DFT results

## monoclinic FeGe3Se2Te2 (Cm)
PBEsol results
remark: not the ground state
atomic volume: 22.0 Å³/atom

## cubic Rh7Pt (Fm-3m)
r2SCAN results
heat of formation: -0.01 eV/atom

## monoclinic Cu2ZnSnO4 (C2/m)
PBEsol results
remark: without LO-TO splitting
ω_max(Γ): 665 1/cm

## orthorhombic FeMnPt3Ni4 (Imm2)
HSE06 results
calculated electronic band gap: 0.00 eV

## monoclinic NbAl (C2/m)
r2SCAN results
atomic volume: 16.7 Å³/atom

## rhombohedral Cu3NbSe3Te (R3m)
r2SCAN results
heat of formation: -0.55 eV/atom

## triclinic MnSc2S2Se2 (P1)
HSE06 results
maximum local spin moment: 4.479 Bohr magnetons

## trigonal W4V2CN (P-3m1)
revTPSS results
calculated electronic band gap: 0.00 eV